DFT results

cubic tricopper nitride (space group Pm-3m), C substituting for N, chemical potentials set by the host's decomposition products by r2SCAN with HSE06 band edges → midgap formation energy 1.70 eV
tetragonal Hf2ZrPt4Sb4 (space group I-42m), vacant Zr site, Δμ at the growth limit of lowest defect ΔHf by r2SCAN with HSE06 band edges (remark: further charges may be stable) → midgap formation energy 2.98 eV
orthorhombic Na2PbI4 (space group Cmmm), vacant Na site, Δμ at the growth limit of lowest defect ΔHf by r2SCAN+rVV10 with HSE06 band edges (remark: further charges may be stable) → midgap formation energy 0.39 eV
orthorhombic Mg2GeSe4 (space group Pnma), vacant Se site, position 8d, fractional coordinates 0.17, 0.52, 0.25, growth limit with the lowest E_form for this defect by r2SCAN with HSE06 band edges (remark: further charges may be stable) → midgap formation energy 1.41 eV
monoclinic C11H10O3 (space group P21), F substituting for O, Wyckoff position 2a at (0.13, 0.5, 0.02), chemical potentials set by the host's decomposition phases by r2SCAN+rVV10 with HSE06 band edges → midgap formation energy 0.51 eV
monoclinic Mg6Se5S (space group C2/m), Al substituting for Mg, 4i, frac. coords. 0.26 0 0.75, growth conditions minimizing the defect's E_form by r2SCAN with HSE06 band edges → midgap formation energy 0.07 eV
ZrSe3 (space group P21/m), interstitial H, in the growth that favours it most by r2SCAN+rVV10 with HSE06 band edges (remark: further charges may be stable) → midgap formation energy 1.67 eV
orthorhombic Ga2GeO5 (space group Cmcm), vacant Ge site, Δμ at the growth limit of lowest defect ΔHf by r2SCAN with HSE06 band edges → midgap formation energy 4.88 eV